First-principles data

gas-phase CO elimination from Rh(SiH₃)(CO)₄⁻ yielding Rh(SiH₃)(CO)₃⁻ | ωB97M-V//ωB97X-D3(BJ) (remark: not checked against measurements) | ΔE of dissociation at 0 K 0.02 eV
fragmentation of gaseous SiCl₃(NH₂)⁺ to SiCl₂(NH₂)⁺ and a neutral Cl atom | ωB97M-V//ωB97X-D3(BJ) (remark: not checked against measurements) | ΔE of dissociation at 0 K 1.68 eV
the gas-phase dissociation GaH2(OiPr)⁻ → GaH(OiPr)⁻ + H | ωB97M-V//ωB97X-D3(BJ) (remark: not checked against measurements) | ΔE of dissociation at 0 K 2.00 eV
gas-phase dissociation TaF5(NMe3)⁺ (in loosely held pieces) → TaF5⁺ + NMe3 | ωB97M-V//ωB97X-D3(BJ) (remark: not checked against measurements) | ΔE of dissociation at 0 K 5.94 eV
fragmentation of gaseous CH₃CHF₂⁺ to CH₃CHF⁺ and a neutral F atom, parent molecule: 1,1-difluoroethane | ωB97M-V//ωB97X-D3(BJ) (remark: not checked against measurements) | ΔE of dissociation at 0 K 1.41 eV
dissociation of gaseous SnCl₃(OCH₂CF₃)⁻ into SnCl₃ and OCH₂CF₃⁻ | ωB97M-V//ωB97X-D3(BJ) (remark: not checked against measurements) | ΔE of dissociation at 0 K 3.21 eV
gas-phase dissociation Ru(NMe2)2⁺ → Ru(NMe2) + NMe2⁺ | ωB97M-V//ωB97X-D3(BJ) (remark: not checked against measurements; a ground state's spin is unsure; the ion is taken intact, though it has a lower isomer) | ΔE of dissociation at 0 K 5.20 eV
gas-phase dissociation SnCl2(NMe2)⁺ → SnCl2 + NMe2⁺ | ωB97M-V//ωB97X-D3(BJ) (remark: not checked against measurements; a ground state's spin is unsure; the ion is taken intact, though it has a lower isomer) | ΔE of dissociation at 0 K 1.86 eV
gas-phase dissociation Si(NMe2)4⁺ → Si(NMe2)3 + NMe2⁺ | ωB97M-V//ωB97X-D3(BJ) (remark: not checked against measurements; a ground state's spin is unsure; the ion is taken intact, though it has a lower isomer) | ΔE of dissociation at 0 K 5.85 eV
gas-phase dissociation BF3(OMe2)⁻ (in loosely held pieces) → BF2(OMe2) + F⁻ | ωB97M-V//ωB97X-D3(BJ) (remark: not checked against measurements) | ΔE of dissociation at 0 K 5.06 eV
the gas-phase dissociation CoS⁻ → Co⁻ + S | ωB97M-V//ωB97X-D3(BJ) (remark: not checked against measurements; a ground state's spin is unsure) | ΔE of dissociation at 0 K 4.27 eV
gas-phase dissociation Sb(iPr)Cl2⁺ → Sb(iPr)Cl⁺ + Cl | ωB97M-V//ωB97X-D3(BJ) (remark: not checked against measurements) | ΔE of dissociation at 0 K 2.43 eV
fragmentation of gaseous TiF₂Cl₂⁺ to TiFCl₂⁺ and a neutral F atom | ωB97M-V//ωB97X-D3(BJ) (remark: not checked against measurements) | ΔE of dissociation at 0 K 3.04 eV
Ir(O)H₂⁻(g) → Ir(O)H⁻(g) + H(g) | ωB97M-V//ωB97X-D3(BJ) (remark: not checked against measurements) | ΔE of dissociation at 0 K 3.05 eV
cleavage of free SO(OH)⁺ into S(OH) and O with the charge retained on the O fragment | ωB97M-V//ωB97X-D3(BJ) (remark: not checked against measurements; unsure, as CCSD(T) disagrees) | ΔE of dissociation at 0 K 9.99 eV
H⁻ formation from gas-phase AsH(CF₃)⁻ by neutral loss of As(CF₃) | ωB97M-V//ωB97X-D3(BJ) (remark: not checked against measurements) | ΔE of dissociation at 0 K 4.11 eV
gas-phase dissociation PhCHO⁺ → C7H5O (SMILES O=[C]c1ccccc1) + H⁺, parent molecule: benzaldehyde | ωB97M-V//ωB97X-D3(BJ) (remark: not checked against measurements) | ΔE of dissociation at 0 K 7.92 eV
cleavage of free ZrCl₂(NH₂)⁺ into ZrCl(NH₂) and Cl with the charge retained on the Cl fragment | ωB97M-V//ωB97X-D3(BJ) (remark: not checked against measurements; a ground state's spin is unsure) | ΔE of dissociation at 0 K 11.30 eV
dissociation of gaseous In(SH)₃⁻ into In(SH)₂ and SH⁻ | ωB97M-V//ωB97X-D3(BJ) (remark: not checked against measurements) | ΔE of dissociation at 0 K 2.32 eV
RuO₃⁻(g) → RuO₂⁻(g) + O(g) | ωB97M-V//ωB97X-D3(BJ) (remark: not checked against measurements; unsure, as CCSD(T) disagrees) | ΔE of dissociation at 0 K 4.79 eV
gas-phase dissociation Rh(acac)3⁻ → Rh(acac)2⁻ + acac, acac: acetylacetonato | ωB97M-V//ωB97X-D3(BJ) (remark: not checked against measurements) | ΔE of dissociation at 0 K 2.17 eV
gas-phase dissociation SiPh⁺ → Si + Ph⁺ | ωB97M-V//ωB97X-D3(BJ) (remark: not checked against measurements) | ΔE of dissociation at 0 K 5.30 eV
gas-phase dissociation TaO(OMe)3⁻ → Ta(OMe)3 + O⁻ | ωB97M-V//ωB97X-D3(BJ) (remark: not checked against measurements; the ion is at best metastable) | ΔE of dissociation at 0 K 6.04 eV
the gas-phase dissociation RuCl3Br⁺ → RuCl2Br⁺ + Cl | ωB97M-V//ωB97X-D3(BJ) (remark: not checked against measurements; a ground state's spin is unsure) | ΔE of dissociation at 0 K 2.31 eV
splitting of a free, rearranged VS₂⁺ ion into neutral VS and a singly charged sulfur cation | ωB97M-V//ωB97X-D3(BJ) (remark: not checked against measurements; unsure, as CCSD(T) disagrees; spin-contaminated) | ΔE of dissociation at 0 K 6.93 eV
gas-phase dissociation TeH(SMe)⁺ → Te(SMe) + H⁺ | ωB97M-V//ωB97X-D3(BJ) (remark: not checked against measurements) | ΔE of dissociation at 0 K 7.89 eV
the gas-phase dissociation Bi(OH)3⁺ → Bi(OH)2 + OH⁺ | ωB97M-V//ωB97X-D3(BJ) (remark: not checked against measurements) | ΔE of dissociation at 0 K 6.37 eV
the gas-phase dissociation HfHCl2⁺ → HfHCl + Cl⁺ | ωB97M-V//ωB97X-D3(BJ) (remark: not checked against measurements; spin-contaminated) | ΔE of dissociation at 0 K 10.72 eV
gas-phase dissociation Mo(C4H6)⁻ → Mo⁻ + 1,3-C4H6, ligand: butadiene | ωB97M-V//ωB97X-D3(BJ) (remark: not checked against measurements; a ground state's spin is unsure) | ΔE of dissociation at 0 K 1.15 eV
the gas-phase dissociation CoO⁺ → Co + O⁺ | ωB97M-V//ωB97X-D3(BJ) (remark: not checked against measurements; the double hybrid and the other functionals disagree) | ΔE of dissociation at 0 K 9.15 eV
F⁻ formation from gas-phase RuOF₃⁻ by neutral loss of RuOF₂ | ωB97M-V//ωB97X-D3(BJ) (remark: not checked against measurements; a ground state's spin is unsure) | ΔE of dissociation at 0 K 3.29 eV
fragmentation of gaseous InCl₂(OH)⁺ to InCl(OH)⁺ and a neutral Cl atom | ωB97M-V//ωB97X-D3(BJ) (remark: not checked against measurements) | ΔE of dissociation at 0 K 1.02 eV